First-principles data

crystal & symmetry & system & method & ⁴³Ca nuclear quadrupole coupling constant [MHz] & spin density integrated over the atom's Voronoi cell [electrons] \\
\hline
monoclinic hafnium(IV) oxide & P2_1/c & Ca_{Hf}–W_{Hf} complex, charge -2, spin 1, about C1 symmetry, nucleus: Ca with 7 O at 2.20 to 2.42 Å, part of the defect, 3.29 Å from the atom with the most spin & DD-PBE0 on HSE06 geometries & -1.87 & 0.001 \\